Calculated properties

Formula  Space group  Case  Functional  Remark  Result
L12 VRh3  -  -  TASK  not checked against measurements  Fermi surface area summed over both spins 34.6 Å⁻²; mean Fermi velocity 6.22 ×10⁵ m/s; density of states at the Fermi level 0.541 states/(eV atom)
an isolated pair of neutral Zn and Br atoms  -  lowest electronic state found, head-on collision, by centre-of-mass energy  scalar-relativistic LDA  not checked against measurements  distance of closest approach (at 1000 eV) 0.587 Å; distance of closest approach (at 3000 eV) 0.4087 Å
reaction 11/3 TiSi2(s) + Ti(C6H6)2(g) → 22/3 SiC(s) + 14/3 TiC(s) + 6 H2(g)  -  -  rev-vdW-DF2  this method missed its lab check, putting depositions too far uphill  electronic reaction energy -7.34 eV; reaction free energy with each gas at 1 bar (200 °C) -10.82 eV; reaction free energy with each gas at 1 bar (300 °C) -11.26 eV; reaction free energy with each gas at 1 bar (400 °C) -11.71 eV
H/Si(100)-(2×1) at one H per dimer atom  -  reaction Si-H* + Si2H6 → Si-SiH3* + SiH4, 1.18 nm² cell  r2SCAN+rVV10  -  length of the new Si-Si bond in the product 2.34 Å
boron–manganese neutral-atom pair in isolation  -  lowest electronic state found, relative to the separate atoms  scalar-relativistic ωB97M-V  not checked against measurements  interaction energy (0.35 Å apart) 750.7 eV; interaction energy (0.4 Å apart) 537.1 eV; interaction energy (0.45 Å apart) 395.9 eV; interaction energy (0.5 Å apart) 295.9 eV; interaction energy (0.6 Å apart) 164.9 eV; interaction energy (0.7 Å apart) 91.48 eV
SiF2I2* → SiF2I* + I* on the Si-terminated NiSi2(111) surface  -  -  harmonic transition-state theory on rev-vdW-DF2  this method missed its lab check on barriers  log10 of the forward rate constant in s⁻¹ (200 °C) 9.9; log10 of the forward rate constant in s⁻¹ (300 °C) 10.4; log10 of the forward rate constant in s⁻¹ (400 °C) 10.7; log10 of the backward rate constant in s⁻¹ (300 °C, per site at unit coverages) 0.7; log10 of the reaction probability per collision from the gas (300 °C) -2.9
reaction Ti(HN(CH3)2)(N(CH3)2)N* → Ti(N(CH3)2)N* + HN(CH3)2* on N/Ti-terminated TiN(100)  -  -  rev-vdW-DF2  this method puts whole depositions too far uphill  reaction energy (each species adsorbed separately) 0.55 eV
Ru(chd)(CO)3 adsorbed on Ru(0001) precovered with 10.1 O per nm²  -  1.59 nm² cell, chd: 1,3-cyclohexadiene  r2SCAN+rVV10//rev-vdW-DF2  the same calculation in rev-vdW-DF2 missed its lab check on clean surfaces  adsorption energy (negative if bound) -2.35 eV; change in adsorption energy from the clean surface (positive if weaker) 2.04 eV
polar orthorhombic Hf0.5Zr0.5O2 (space group 29) with cation-site Sc at 6.25% and compensating O vacancies on 1.56% of the O sublattice  -  (111) film at -3% biaxial strain, one quasi-random Hf15Zr15Sc2O63 cell, lowest unconstrained path found for polarization reversal in 32 formula units  r2SCAN+rVV10  not checked against measurements; the path passes a structure below both polar states; its saddle is one of uniform reversal  switching barrier 17.0 meV per formula unit
the gas-phase ion-pair formation e⁻ + AlEtCl → AlCl⁻ + C2H5⁺ + e⁻  -  -  r2SCAN-D4//ωB97X-D3(BJ)  not checked against measurements  thermochemical threshold energy at 0 K 9.30 eV
ferroelectric LiTaO3  R3c  interstitial Ti atom  DFT-r2SCAN  -  Bader charge of the Ti atom (defect charge +2) 1.87 e
slab of Pca2_1 Hf0.5Zr0.5O2(111) in contact on both sides with the (111) surface of short-circuited rhodium electrodes  -  8 cation planes thick, ordered alloy, fcc Rh strained to fit the film, abrupt single-domain model, polarization counted from cubic fluorite, at the interface that the polarization points away from  r2SCAN+rVV10  not checked against measurements  distance from the film's outermost cations to the electrode's first plane 2.87 Å; buckling of the electrode's first plane 0.13 Å; Bader charge of the nearer half of the electrode 0.93 e/nm²; mean Bader charge of the film's outermost O -1.23 e; greatest height of the film's O beyond its outermost cations 0.98 Å
a-HfO2 (6.7 OH/nm²)  -  inhibitor layer of ethanethiol (bound by EtSH + OH* → C2H5S* + H2O), 1.19 nm² cell  r2SCAN+rVV10  this method missed its lab check on layers' densities and losses; one patch of a glass that a learned potential made  saturation coverage (until sites run out or further molecules gain over 0.5 eV less than the first) 3.3 molecules per nm²
pristine (110) facet of W  -  ordered monolayer of the phosphonic acid C10H6F17O3P (R-PO(OH)2 → RPO3* + H2, R = 1H,1H,2H,2H-perfluorodecyl)  rev-vdW-DF2  not checked against measurements; a small difference, which magnifies errors  reaction energy per added molecule (on going from 2.36 to 2.83 per nm², negative if favourable) -4.0 eV; reaction energy per added molecule (on going from 2.83 to 3.54 per nm², negative if favourable) -4.1 eV
CH3CCH on the Si-terminated (110) surface of Mo3Si  -  -  detailed balance with unit sticking on RPBE//rev-vdW-DF2  the same calculation in rev-vdW-DF2 missed its lab check on binding energies  log10 of the desorption rate constant in s⁻¹ (200 °C) 3.4; log10 of the desorption rate constant in s⁻¹ (300 °C) 5.9; log10 of the desorption rate constant in s⁻¹ (400 °C) 7.6
an O vacancy in a stack of amorphous ZrO2 between Pt(111) electrodes  -  7.7 Å from the electrode's outer plane at interface 1, in the amorphous ZrO2, at a site bonded to 4 Zr, 9.9×10¹³ per cm²  LAK  one site in one model; the defect moves or rebonds away from this site; includes another atom's leaving its site; includes a wider rearrangement of the stack; a lone defect's would differ; run without spin; not checked against measurements  formation energy at the electrode's Fermi level (against O2 molecules) 2.26 eV; scavenging energy to move this site's O into the electrode (negative if favourable) (between the electrode's inner atoms) 3.16 eV; energy to move this site's O to the nearer interface (negative if favourable) 0.93 eV
α-cristobalite SiO2(101) with 4.9 single silanols per nm²  -  band of the O-H stretch of weakly hydrogen-bonded OH bonded to Si (2 modes per cell) at the reacting site before the step O-H* + SiPh(OMe)3 → O-SiPh(OMe)2* + MeOH, 1.6 nm² cell  DFT-PBEsol  -  mean length of the stretching bonds 0.985 Å
gaseous GeH2FCl  -  name: chlorofluorogermane  ωB97M-V without VV10//ωB97X-D3(BJ)  -  dipole moment 2.37 D
adlayer of Cp on Mo(110)  -  1.75 nm² cell  optB88-vdW//rev-vdW-DF2  not checked against measurements  mean formation energy per adsorbate (4.0 per nm², against CH4(g) and H2(g)) 4.23 eV
the gas-phase dissociative ionization e⁻ + GeCl2(NMe3) → GeCl2⁺ + NMe3 + 2 e⁻  -  -  r2SCAN-D4//ωB97X-D3(BJ)  not checked against measurements  thermochemical threshold energy at 0 K 11.16 eV
P21/c ZrO2 with 3.12% of the cations replaced by Ba, charge-balanced by O vacancies at 1.56% site concentration  -  clamped to the polar phase's (001) plane at -2% biaxial strain, in its own lowest orientation, one quasi-random Zr31BaO63 cell  r2SCAN+rVV10  -  mean Bader charge of Ba 1.53 e; mean Bader charge of Zr 2.67 e; mean Bader charge of O -1.34 e
selenium–tungsten neutral-atom pair in isolation  -  lowest electronic state found, the interaction energy over the bare nuclei's repulsion  scalar-relativistic r2SCAN  not checked against measurements  screening function (0.8 Å apart) 0.0112; screening function (0.9 Å apart) 0.00773
interstitial H near the interface of nitrided SiO2 on 4H-SiC(11-20)  -  3.8 Å into the amorphous SiO2 from interface 2, bonded to 1 N at charge +1, bonded to 1 Si at charge -1  HISS  one site in one model; one charge is only metastable; its depth differs with its charge; the same calculation in HSE06 missed its lab check  transition level above valence band of 4H-SiC (+1/0) 4.06 eV
amorphous mixed oxide of indium, gallium and zinc in the atomic proportions 1:1:2  -  O atom (neighbours Ga at 1.84 Å (which has 4 O), Ga at 1.88 Å (4 O), Zn at 2.06 Å (4 O), Zn at 2.44 Å (4 O)), defect-free, quenched sample 5  HSE06 ΔSCF on r2SCAN geometries  not checked against measurements; a learned potential made the glass  core-level O 1s binding-energy shift (relative to its element's mean in the defect-free film) 0.84 eV